Cl-doped 2H-MoSe2 (P63/mmc, 6.25% of Se sites substituted, 2.0×10²¹ cm⁻³), bulk layered crystal, periodic array of neutral dopants, at the undoped r2SCAN+rVV10 lattice, no spin-orbit coupling / r2SCAN on r2SCAN+rVV10 geometries (remark: the same calculation in HSE06 missed its lab check; the sampled k-points may miss some valleys) / optical effective mass (undoped host with as many electrons in jellium) 0.773 m_e / unscreened plasma energy (undoped host with as many electrons in jellium) 1.90 eV